Computed values

Calculations on a Ga atom (bonded to 4 O; 3.02 Å from the defect) at an O vacancy (charge +2; the missing O was bonded to 1 In, 1 Ga and 2 Zn; nearest metals Zn at 2.2 Å, Zn at 2.4 Å, In at 2.4 Å, Ga at 3.0 Å and In at 3.6 Å) in amorphous InGaZnO4 with HSE06 on r2SCAN geometries (remark: such values missed their lab check; a learned potential made the glass; includes a lasting rearrangement of the glass) yield a ⁷¹Ga C_Q of 34.1 MHz.